Zr5S9F2 (Cm)
functional: r²SCAN+rVV10
density: 3.78 g/cm3
E_compound − E_competing phases: 50 meV atom⁻¹
cohesive energy per atom: 5.81 eV atom⁻¹

K2NaLi(O2)2 (C2)
functional: r2SCAN meta-GGA
density: 2.52 g/cm3
E_compound − E_competing phases: 59 meV atom⁻¹
cohesive energy per atom: 3.20 eV atom⁻¹

K2MoTcO6 (Fm-3m)
functional: r²SCAN+U
density: 5.11 g/cm3
E_compound − E_competing phases: 45 meV atom⁻¹
total density of states (TDOS) at EF: 0.10 per eV per atom

K3NiCl5 (P63/mcm)
functional: r²SCAN+U
density: 2.60 g/cm3

Ca2Fe2VO8 (P1)
functional: r2SCAN meta-GGA
density: 3.90 g/cm3
E_compound − E_competing phases: 70 meV atom⁻¹
cohesive energy per atom: 5.55 eV atom⁻¹

CrOsO4 (P-421m)
functional: r²SCAN+U
density: 8.15 g/cm3
total density of states (TDOS) at EF: 0.052 per eV per atom

TaCo3B2 (Cmmm), without spin polarization
functional: GGA-PBE
density: 10.72 g/cm3
cohesive energy per atom: 6.42 eV atom⁻¹
total density of states (TDOS) at EF: 0.62 per eV per atom

RbNi3S4 (P6/mmm)
functional: GGA-PBE
density: 3.42 g/cm3
E_compound − E_competing phases: 11 meV atom⁻¹
cohesive energy per atom: 3.98 eV atom⁻¹
total density of states (TDOS) at EF: 0.94 per eV per atom

VTcCl6 (P-31m)
functional: r²SCAN+U+rVV10
density: 3.00 g/cm3

MnNb2O6 (C2/m)
functional: r²SCAN+U
density: 4.88 g/cm3
experiment: MnNb2O6 (columbite, Pbcn): density 5.26 g/cm³ (pycnometry)

PbTeBr6 (R-3)
functional: r²SCAN+rVV10
density: 5.09 g/cm3
E_compound − E_competing phases: 51 meV atom⁻¹
cohesive energy per atom: 2.41 eV atom⁻¹

H4POBr (Cm)
functional: r²SCAN+D4
density: 2.05 g/cm3
E_compound − E_competing phases: 136 meV atom⁻¹